Calculated properties

When a neutral vacant Au site (VAu) in hexagonal zirconium gold nitride (Zr4AuN3) (space group P63/mmc) (48-atom cell) is calculated with WC, the density of states N(E) averaged over approximately E$_{F}$ ± 0.4 eV is 0.440 states/eV per atom.
When La2NiCuSi4 (space group C2) is calculated with BEEF-vdW, the density of states N(E) averaged over approximately E$_{F}$ ± 0.4 eV is 0.339 states/eV per atom.
We ran r²SCAN+rVV10+SOC on intermetallic La$_{4}$Au$_{3}$Pb (space group Pmm2, #25) and found that its density of states N(E) averaged over approximately E$_{F}$ ± 0.4 eV is 0.900 states/eV per atom.
When a neutral Pt vacancy (V$_\text{Pt}$) (next to 12 Pt) in intermetallic Pt$_{4}$Ag (space group R$\bar{3}$m, #166) (simulation box of 35 atoms) is calculated with PBEsol, the density of states N(E) averaged over approximately E$_{F}$ ± 0.4 eV is 1.127 states/eV per atom.
When Sn incorporated on the Nb sublattice (Sn$_\text{Nb}$) in Cr3Si-type Nb$_{3}$Rh (substitution level 1/24) is calculated with HSE06, the density of states N(E) averaged over approximately E$_{F}$ ± 0.4 eV is 0.533 states/eV per atom.
We ran HSE06 on vanadium incorporated on the Ti sublattice (site 1 of 3) in TaTi$_{5}$C$_{4}$Si$_{2}$ (space group P$\bar{3}$m1, #164) (substitution level 1/20) and found that its density of states N(E) averaged over approximately E$_{F}$ ± 0.4 eV is 0.258 states/eV per atom.
We ran PBEsol on Sc$_{2}$InHf$_{2}$N$_{5}$ (scandium indium hafnium nitride) (space group C2/m, #12) and found that its density of states N(E) averaged over approximately E$_{F}$ ± 0.4 eV is 0.229 states/eV per atom.
We ran HSEsol on a neutral Ag-on-La antisite (Ag$_\text{La}$) in MgLaAgSi$_{2}$ (magnesium lanthanum silver silicide) (space group I$\bar{4}$m2, #119) (simulation box of 25 atoms) and found that its density of states N(E) averaged over approximately E$_{F}$ ± 0.4 eV is 0.251 states/eV per atom.
When Zr3Ti3SiAs2 (space group P31m) is calculated with r²SCAN+D3(BJ), the density of states N(E) averaged over approximately E$_{F}$ ± 0.4 eV is 0.507 states/eV per atom.
We ran HSE06 on a neutral V vacancy in Nb4VC2N3 (space group Amm2) (50-atom cell) and found that its density of states N(E) averaged over approximately E$_{F}$ ± 0.4 eV is 0.346 states/eV per atom.
We ran vdW-DF on a neutral Cu vacancy (V$_\text{Cu}$) in intermetallic Ag$_{2}$CuAl (space group P2/m, #10) (simulation box of 32 atoms) and found that its density of states N(E) averaged over approximately E$_{F}$ ± 0.4 eV is 0.278 states/eV per atom.
When Cd incorporated on the Ga sublattice (Cd$_\text{Ga}$) (next to 4 Ir) in intermetallic Ir$_{2}$RhGa$_{6}$ (space group P$\bar{3}$m1, #164) (substitution level 1/24) is calculated with WC, the density of states N(E) averaged over approximately E$_{F}$ ± 0.4 eV is 0.416 states/eV per atom.
When YB (yttrium boride) (space group R$\bar{3}$m, #166) is calculated with HISS, the density of states N(E) averaged over approximately E$_{F}$ ± 0.4 eV is 0.556 states/eV per atom.
We ran HISS on a neutral As vacancy (V$_\text{As}$) in YAsTe (space group P4/nmm, #129) (simulation box of 48 atoms) and found that its density of states N(E) averaged over approximately E$_{F}$ ± 0.4 eV is 0.270 states/eV per atom.
We ran r²SCAN+rVV10 on Cd incorporated on the Fe sublattice (Cd$_\text{Fe}$) in MnZnFe$_{4}$O$_{8}$ (manganese zinc iron oxide) (space group F$\bar{4}$3m, #216) (substitution level 1/8) (remark: doubtful: the average over energy may be far from the value at the Fermi level itself, and can even change the other way) and found that its density of states N(E) averaged over approximately E$_{F}$ ± 0.4 eV is 0.214 states/eV per atom and its spin polarization near E$_{F}$ is 52.02 %.
We ran HSE06 on YAu2Al2 (space group I4/mmm) and found that its density of states N(E) averaged over approximately E$_{F}$ ± 0.4 eV is 0.410 states/eV per atom.
When S incorporated on the C sublattice (S$_\text{C}$) in TiNb$_{3}$CN$_{3}$ (space group Pm$\bar{3}$m, #221) (substitution level 1/4) is calculated with AM05, the density of states N(E) averaged over approximately E$_{F}$ ± 0.4 eV is 0.423 states/eV per atom.
We ran r2SCAN on Ni incorporated on the Pt sublattice (Ni$_\text{Pt}$) in intermetallic Ru$_{6}$Pt (space group P$\bar{3}$m1, #164) (with 12.5% nickel) and found that its density of states N(E) averaged over approximately E$_{F}$ ± 0.4 eV is 0.885 states/eV per atom.
When HfTa$_{2}$Nb$_{5}$N$_{8}$ (hafnium tantalum niobium nitride) (space group P1, #1) is calculated with WC, the density of states N(E) averaged over approximately E$_{F}$ ± 0.4 eV is 0.258 states/eV per atom.
We ran optPBE-vdW on SrAu$_{4}$Sb (strontium gold antimonide) (space group F$\bar{4}$3m, #216) and found that its density of states N(E) averaged over approximately E$_{F}$ ± 0.4 eV is 0.368 states/eV per atom.
We ran r2SCAN on a neutral vanadium vacancy (Vac$_\text{V}$) (site 3 of 3) in V$_{3}$Ta$_{2}$NbC$_{6}$ (vanadium tantalum niobium carbide) (space group P4mm, #99) (simulation box of 48 atoms) and found that its density of states N(E) averaged over approximately E$_{F}$ ± 0.4 eV is 0.403 states/eV per atom.
When InAu5Sb2 (space group P21/m) is calculated with HSE06, the density of states N(E) averaged over approximately E$_{F}$ ± 0.4 eV is 0.294 states/eV per atom.
When 4H-NbSe2 (space group P-6m2) is calculated with optPBE-vdW, the density of states N(E) averaged over approximately E$_{F}$ ± 0.4 eV is 0.751 states/eV per atom.
When Co$_{2}$Al$_{3}$Si (cobalt aluminum silicide) (space group Fd$\bar{3}$m, #227) is calculated with r2SCAN, the density of states N(E) averaged over approximately E$_{F}$ ± 0.4 eV is 0.318 states/eV per atom.